Simulation summary

Task: estimate the r2SCAN meta-GGA result for an O atom (bonded to 4 In at 2.06 to 2.36 Å) in amorphous In-Ga-Zn oxide (In:Ga:Zn = 5:1:3) (defect-free, quenched sample 6) (remark: such values missed their lab check; a learned potential made the glass).
Answer: quadrupole coupling C_Q of ¹⁷O 1.55 MHz and field-gradient asymmetry η 0.80

Task: estimate the LAK on r2SCAN geometries result for an O atom (neighbours Ga at 1.93 Å (which has 5 O), Ga at 1.99 Å (5 O), In at 2.26 Å (6 O), In at 2.27 Å (6 O); 1.67 Å from the defect) at an O vacancy (charge +2; the missing O was bonded to 3 Ga; nearest metals Ga at 1.6 Å, Ga at 2.1 Å, Ga at 2.7 Å, Ga at 2.7 Å and In at 3.2 Å) in amorphous InGaZnO4 (cooled at 3 K/ps) (remark: such values missed their lab check; a learned potential made the glass; includes a lasting rearrangement of the glass).
Answer: quadrupole coupling C_Q of ¹⁷O 3.01 MHz and field-gradient asymmetry η 0.53

Q: What does LAK on r2SCAN geometries give for an O atom (bonded to 1 In and 2 Ga; 2.81 Å from the defect) at an O vacancy holding one H (charge -1; as H on metal; the missing O was bonded to 3 Ga; nearest metals Ga at 1.9 Å, Ga at 2.1 Å, Ga at 2.4 Å, Ga at 2.7 Å and Ga at 3.4 Å) in a-In-Ga-O (cation ratio In:Ga = 1:2) (remark: such values missed their lab check; a learned potential made the glass; it may ionize in a larger cell; metals trap two of the electrons, and in HSE06 such forms are almost never as stable as charge +1)?
A: The quadrupole coupling C_Q of ¹⁷O is 5.02 MHz.

Task: estimate the HSE06 on r2SCAN geometries result for an O atom (bonded to 2 Ga and 2 Zn at 1.85 to 2.18 Å) in a-Ga-Zn-O (cation ratio Ga:Zn = 1:1) (undefected host, quenched structure no. 6) (remark: such values missed their lab check; a learned potential made the glass).
Answer: quadrupole coupling C_Q of ¹⁷O 2.47 MHz

Q: What does HSE06 on r2SCAN geometries give for an O atom (bonded to 4 Zn at 1.90 to 2.06 Å) in amorphous Ga-Zn oxide (Ga:Zn = 1:5) (defect-free, quenched sample 5) (remark: such values missed their lab check; a learned potential made the glass)?
A: The quadrupole coupling C_Q of ¹⁷O is 3.02 MHz.

Task: estimate the r2SCAN meta-GGA result for an O atom (bonded to 2 Ga and 1 Zn at 1.82 to 1.97 Å) in amorphous In-Ga-Zn oxide (In:Ga:Zn = 1:2:1) (defect-free, quenched sample 5) (remark: such values missed their lab check; a learned potential made the glass; the sign means little, as η is near 1).
Answer: quadrupole coupling C_Q of ¹⁷O -5.37 MHz and field-gradient asymmetry η 0.93

Q: What does HSE06 on r2SCAN geometries give for an O atom (bonded to 3 Ga; 3.14 Å from the defect) at an O vacancy with two H 2.7 and 4.2 Å away (charge +2; as one H on metal and a hydroxyl; the missing O was bonded to 3 Ga; the metals nearest to the vacant site are Ga at 2.0 Å, Ga at 2.1 Å, Ga at 2.4 Å, Ga at 2.8 Å and Ga at 3.4 Å) in amorphous Ga-Zn oxide (Ga:Zn = 5:1) (remark: such values missed their lab check; a learned potential made the glass)?
A: The quadrupole coupling C_Q of ¹⁷O is 4.66 MHz.

Q: What does LAK on r2SCAN geometries give for an O atom (bonded to 1 In and 2 Ga; to 2 In and 2 Ga without the defect; 3.36 Å from the defect) at an O vacancy (charge +2; the missing O was bonded to 2 In and 2 Ga; nearest metals Ga at 2.2 Å, In at 2.4 Å, In at 2.5 Å, Ga at 3.0 Å and Ga at 3.3 Å) in amorphous In-Ga-Zn oxide (In:Ga:Zn = 2:3:1) (remark: such values missed their lab check; a learned potential made the glass)?
A: The quadrupole coupling C_Q of ¹⁷O is -2.52 MHz.

Task: estimate the r2SCAN meta-GGA result for an O atom (bonded to 2 In and 1 Ga; to 2 In and 2 Ga without the defect; 3.64 Å from the defect) at interstitial H (charge -1; as a hydroxyl; nearest metals Ga at 2.5 Å, In at 2.7 Å, In at 2.9 Å, In at 2.9 Å and In at 3.0 Å) in amorphous InGaZnO_x (In/Ga/Zn molar ratio 3/2/1) (remark: such values missed their lab check; a learned potential made the glass; it may ionize in a larger cell; metals trap two of the electrons, and in HSE06 such forms are almost never as stable as charge +1; includes a lasting rearrangement of the glass).
Answer: quadrupole coupling C_Q of ¹⁷O 5.66 MHz and field-gradient asymmetry η 0.85

Q: What does LAK on r2SCAN geometries give for an O atom (bonded to 1 Ga and 3 Zn; 2.93 Å from the defect) at an O vacancy holding one H (charge +1; as H on metal; the missing O was bonded to 2 Ga and 1 Zn; nearest metals Ga at 2.1 Å, Zn at 2.3 Å, Ga at 2.4 Å, Ga at 3.0 Å and Zn at 3.2 Å) in a-Ga-Zn-O (cation ratio Ga:Zn = 1:2) (remark: such values missed their lab check; a learned potential made the glass; includes a lasting rearrangement of the glass)?
A: The quadrupole coupling C_Q of ¹⁷O is -2.87 MHz.

Task: estimate the LAK on r2SCAN geometries result for an O atom (bonded to 2 In and 1 Ga; 3.96 Å from the defect) at an O vacancy (charge 0; the missing O was bonded to 3 Ga; nearest metals Ga at 1.4 Å, Ga at 1.9 Å, Ga at 2.3 Å, In at 3.4 Å and Ga at 3.7 Å) in a-In-Ga-O (cation ratio In:Ga = 1:1) (remark: such values missed their lab check; a learned potential made the glass).
Answer: quadrupole coupling C_Q of ¹⁷O 5.84 MHz

Task: estimate the HSE06 on r2SCAN geometries result for an O atom (bonded to 3 In and 1 Zn; 3.97 Å from the defect) at interstitial H (charge -1; as H on metal; nearest metals In at 1.9 Å, In at 1.9 Å, In at 2.5 Å, In at 3.1 Å and In at 3.4 Å) in a-In-Zn-O (cation ratio In:Zn = 2:1) (remark: such values missed their lab check; a learned potential made the glass; the structure isn't a minimum in HSE06; usually not the lowest form at this charge; includes a lasting rearrangement of the glass).
Answer: quadrupole coupling C_Q of ¹⁷O -2.64 MHz

Q: What does r2SCAN meta-GGA give for an O atom (bonded to 3 Ga at 1.85 to 1.91 Å) in a-In-Ga-O (cation ratio In:Ga = 1:5) (undefected host, quenched structure no. 4) (remark: such values missed their lab check; a learned potential made the glass)?
A: The quadrupole coupling C_Q of ¹⁷O is 5.31 MHz and the field-gradient asymmetry η is 0.33.

Q: What does LAK on r2SCAN geometries give for an O atom (bonded to 2 Ga and 1 Zn; to 2 Ga and 2 Zn without the defect; 2.56 Å from the defect) at an O vacancy (charge 0; the missing O was bonded to 3 Ga; nearest metals Ga at 1.4 Å, Ga at 1.5 Å, Ga at 2.8 Å, Ga at 3.4 Å and Ga at 3.6 Å) in a-Ga-Zn-O (cation ratio Ga:Zn = 2:1) (remark: such values missed their lab check; a learned potential made the glass; includes a lasting rearrangement of the glass)?
A: The quadrupole coupling C_Q of ¹⁷O is 3.24 MHz.

Q: What does r2SCAN meta-GGA give for an O atom (neighbours Ga at 1.86 Å (which has 4 O), Ga at 1.90 Å (4 O), Zn at 2.08 Å (5 O); 2.82 Å from the defect) at an O vacancy holding one H (charge +1; as H on metal; the missing O was bonded to 2 Ga and 1 Zn; nearest metals Ga at 1.8 Å, Zn at 2.0 Å, Ga at 2.8 Å, Zn at 3.3 Å and Ga at 3.5 Å) in amorphous InGaZnO_x (In/Ga/Zn molar ratio 1/3/2) (remark: such values missed their lab check; a learned potential made the glass; includes a lasting rearrangement of the glass)?
A: The quadrupole coupling C_Q of ¹⁷O is 5.99 MHz and the field-gradient asymmetry η is 0.38.

Task: estimate the HSE06 on r2SCAN geometries result for an O atom (bonded to 3 Ga; 2.45 Å from the defect) at an O vacancy holding two H (charge +2; as one H on metal and a hydroxyl; the missing O was bonded to 1 In, 1 Ga and 2 Zn; nearest metals Zn at 1.9 Å, Zn at 2.0 Å, Ga at 2.2 Å, In at 2.4 Å and Ga at 3.5 Å) in amorphous InGaZnO_x (In/Ga/Zn molar ratio 1/4/1) (remark: such values missed their lab check; a learned potential made the glass; the structure isn't a minimum in HSE06).
Answer: quadrupole coupling C_Q of ¹⁷O 4.64 MHz